DFT results

crystal, symmetry, theory, reflectance (λ = 450 nm) [%], reflectance (λ = 550 nm) [%], reflectance (λ = 633 nm) [%], reflectance (λ = 650 nm) [%]
Sc₃PtAu₂, P4/mmm, r2SCAN, 22, 36, 55, 58
TiTaGeC, P6̄m2, r2SCAN, 45, 47, 49, 50
Mn₆FeRu, Cmmm, r2SCAN, 56, 59, 56, 56
Li₈HgGa₂, R3̄m, r2SCAN, 36, 82, 84, 84
ScZn₁₁Ge, C2/m, r2SCAN, 70, 69, 69, 68
Cu₂IrGa, P4/mmm, r2SCAN, 46, 53, 61, 62
SrRh₆Sn₃Si, P6̄m2, r2SCAN, 51, 54, 56, 56
CuTeSe₂, Cm, r2SCAN+rVV10, 43, 43, 44, 45
HfAg₄, I4/m, r2SCAN, 52, 55, 62, 62
eta-carbide W₆Fe₆C, -, r2SCAN, 54, 58, 61, 61
ScMg3Pt4, Pmma, r2SCAN, 56, 66, 71, 71
FeCoGa2, P4/mmm, r2SCAN, 42, 41, 50, 51
marcasite-type CuSe₂, -, r2SCAN, 40, 31, 28, 27
WRh₂Pt, Ama2, r2SCAN, 65, 62, 61, 61
TaV2Al4, I4/mmm, r2SCAN, 47, 53, 50, 50
Sc₂HfNi₄Ge₂Si₂, Immm, r2SCAN, 46, 49, 48, 48
Ti₂S₃, R3̄, r2SCAN, 29, 34, 28, 28
Hf₄PdZn, Cmmm, r2SCAN, 54, 52, 53, 53
3R-Nb₂CS₂, -, r2SCAN+rVV10, 39, 35, 31, 30
Zr5Ge3P, P63/mcm, r2SCAN, 46, 53, 51, 50
MgNiAl₉, P6₃/mmc, r2SCAN, 77, 72, 71, 70
CaLa2Al9, R-3m, r2SCAN, 65, 66, 68, 68
Sc2Pt4Si3, Cmce, r2SCAN, 43, 47, 50, 51
Hf₃RuN, Cmcm, r2SCAN, 46, 49, 50, 50